DFT results

With PBEsol, we obtain for SnTiC2 (R-3m) (at 6 GPa) a calculated energy gap of 0.00 eV.

Calculations on RuCoPtSi$_6$ (No. 44) (-0.75% biaxial strain in the (100) plane) with PBE yield a calculated energy gap of 0.00 eV.

With r2SCAN, we obtain for HfSiO$_4$ (hafnium(IV) silicate) (No. 65) a calculated energy gap of 2.52 eV. In the lab, HfSiO4 (amorphous) shows a band gap of 6.0 eV.

With PBE, we obtain for cubic CaTiO3 (Pm-3m) a calculated energy gap of 1.89 eV. As measured, CaTiO3 (orthorhombic, Pnma) has a band gap of 3.6 eV.

Calculations on YScCl$_6$ (No. 146) with GW (G₀W₀@PBE) yield a calculated energy gap of 6.92 eV.

Calculations on ordered Mg$_{0.2}$Zn$_{0.8}$Se$_{0.2}$Te$_{0.8}$ (No. 44) with PBE yield a calculated energy gap of 1.16 eV.

With PBEsol, we obtain for MgCuPCl (No. 25) a calculated energy gap of 0.00 eV.

Calculations on cubic Rb2SiF6 (Fm-3m) (+0.5% uniaxial strain along [001]) with r2SCAN yield a calculated energy gap of 8.27 eV.

With HSE06, we obtain for Ba2SnTiO6 (Fm-3m) a calculated energy gap of 4.18 eV.

With HSE06, we obtain for PbSi7 (Pm) a calculated energy gap of 0.00 eV.

With PBEsol, we obtain for HfTaC$_2$ (No. 10) a calculated energy gap of 0.00 eV.

With r2SCAN, we obtain for GeSi3 (Pmc21) a calculated energy gap of 0.44 eV.

Calculations on MoSTe (R3m) with LDA+SOC yield a calculated energy gap of 0.29 eV.

With HSE06, we obtain for SiGe (Cm) a calculated energy gap of 1.02 eV. When Si0.5Ge0.5 (alloy, amorphous) is measured, the optical gap is 1.43 eV (film, hydrogenated a-Si,Ge:H, about 50 at.% Ge, magnetron sputtered, Tauc plot).

With SCAN, we obtain for Ba3Hf3Al2 (P-4m2) (at 3 GPa) a calculated energy gap of 0.00 eV.

Calculations on ZnInGe (No. 216) (on the lattice of LiInGe) with LDA yield a calculated energy gap of 0.00 eV.